Computed values

Compound  Space group  Case  Method  Remark  Result
monoclinic AsGa₂In₂N₃  Cm  neutral In vacancy (V_In) (next to 2 N), 32-atom cell  DFT (r2SCAN)  -  electronic density of states near the Fermi level (within about 0.4 eV) 0.069 states/eV per atom
YAlCO  R-3m  (11-20) surface, 5.2 Å film  N12  -  VBM depth below vacuum 2.97 eV
orthorhombic Cr₂V₃W₃  Fmmm  -  MACE-MPA-0 (machine-learned potential)  -  K_0 292 GPa
RhPt5  -  (100) film, about 10 Å thick, with Ir for the outermost Pt  optB88-vdW  -  work function Φ 5.56 eV
ZrCuSn  P63mc  -  DFT (PBEsol)  -  single-crystal elastic constant C33 163.7 GPa; single-crystal elastic constant C44 80.68 GPa; Poisson's ratio (Voigt–Reuss–Hill average) 0.256; longitudinal sound speed in the polycrystalline material 5.046 km s⁻¹; polycrystalline shear wave velocity 2.888 km s⁻¹; Θ_D (elastic) 362.8 K
orthorhombic Fe₂Pd₆V(0 1 0) surface  Fmmm  11.2 Å film  DFT (r2SCAN)  doubtful  specific surface energy 1.39 J/m2
cubic triiron silicide  Fm-3m  Cu substitutional on Si (Cu_Si), 25% Cu  DFT (PBEsol)  -  electronic density of states near the Fermi level (within about 0.4 eV) 0.963 states/eV per atom; spin polarisation near the Fermi level -2.70 %; M_tot per cell 21.75 μ_B; largest local spin magnetic moment μ_spin 2.477 μ_B
monoclinic LiO₆ScSi₂  C2/c  S substitutional on O (S_O) (4-fold site), 1 in 24  LMBJ  -  theoretical widest DOS gap near the Fermi level E_F 5.544 eV; theoretical energy separation between the highest filled and lowest empty states 5.544 eV